Calculated properties

When Zr8C5N (Immm) is calculated with MS1 (remark: doubtful: it includes the strain energy of another functional's geometry), the energy of formation is -0.97 eV/atom.
We ran HSE06 on Au₂Cu₂SnBi (I4mm) (remark: doubtful: it includes the strain energy of another functional's geometry) and found that its energy of formation is -0.05 eV/atom.
We ran HSE06 on Mg₇Pd₂Ag (P3m1) (remark: doubtful: it includes the strain energy of another functional's geometry) and found that its energy of formation is -0.34 eV/atom.
We ran r2SCAN+rVV10 on TaCoTe₂ (P2₁/c) (remark: doubtful: it includes the strain energy of another functional's geometry) and found that its energy of formation is -0.30 eV/atom.
When Ta₂WSi₂ (P4/mbm) is calculated with r2SCAN-L (remark: doubtful: it includes the strain energy of another functional's geometry), the energy of formation is -0.36 eV/atom.
We ran HSE06 on Ti₂ZnO (Cmcm) (remark: doubtful: it includes the strain energy of another functional's geometry) and found that its energy of formation is -1.35 eV/atom.
When MgZnSiO4 (Cm) is calculated with PBEsol, the energy of formation is -2.33 eV/atom.
We ran PET-MAD-S 1.6 (machine-learned potential) on Ta₁₆Cu₂Au₂AlGa₃ (I422) and found that its energy of formation is -0.14 eV/atom.
When BaNi₃ (R3̄m) is calculated with LDA (remark: doubtful: it includes the strain energy of another functional's geometry), the energy of formation is -0.01 eV/atom.
When Hf₄IrAuSi₄ (P4/m) is calculated with MACE-MPA-0 (machine-learned potential), the energy of formation is -0.78 eV/atom.
When Sr₃Ga₂O₆ (I4/mmm) is calculated with SevenNet-l3i5 (machine-learned potential), the energy of formation is -2.40 eV/atom.
We ran LDA on a two-dimensional (2D) nanosheet of As₅P (Aem2) (1 layer) and found that its energy of formation is 0.18 eV/atom.
When LaPdZn (Pnma) is calculated with HSE06, the energy of formation is -0.81 eV/atom.
We ran PBEsol on Ca₃V₂O₈ (R3̄m) and found that its energy of formation is -2.91 eV/atom. As measured, Ca3V2O8 (R3c) has a formation enthalpy of -3782.5 kJ/mol, or -3.0156 eV/atom (298 K).
We ran r2SCAN on W2MoCrN4 (P-6m2) and found that its energy of formation is -0.33 eV/atom.
We ran r2SCAN+D3(BJ)-ATM on BaZnAl₂ (R3̄m) and found that its energy of formation is -0.19 eV/atom.